DFT results

MnBSi (P21/m), (010) face, film 4.3 angstroms in thickness by PBEsol -> calculated band gap 0.00 eV
quadruple perovskite CaCu3Mn4O12 (Im-3), neutral Ca-on-Cu antisite, 40-atom cell by r2SCAN (remark: doubtful: the cells may be in different spin or electronic states, so their differences needn't come from the stated change) -> calculated gap between filled and empty levels 0.182 eV
Ag5Cu3 (I4mm), (100) surface, 3.9 Å film by HSE06 -> calculated band gap 0.00 eV
NiZr2Si3 (Fmmm), Vac_Si (q = 0) (site 2 of 2), 24-atom supercell, elemental reference states by MS-PBEl (remark: doubtful: it includes the strain energy of another functional's geometry) -> formation energy 1.81 eV
HgK2Rb2P2 (R-3m), S_P, 1 in every 8 substituted by r2SCAN -> lattice constant a 5.724 Å, lattice constant c 28.05 Å, mean distance from the doped site to its nearest neighbour 2.434 Å, change in volume per atom -0.409 %
CuCa2N2 (I4/mmm), Ca_i (q = 0), 25-atom supercell by HSE06 (remark: doubtful: the average over energy may be far from the value at the Fermi level itself, and can even change the other way) -> density of states within about 0.4 eV of the Fermi level 0.384 states/eV per atom
Al2ScLa (P4/mmm) by HSE06 (remark: doubtful: it includes the strain energy of another functional's geometry) -> formation energy -0.46 eV/atom
MgCr2O4 (I41/amd), Ni substituting for Cr, 1 in 8 by PBEsol -> lattice constant a 5.910 Å, lattice constant c 8.131 Å, mean distance from the doped site to its 6 nearest neighbours 2.021 Å, change in volume per atom -0.312 %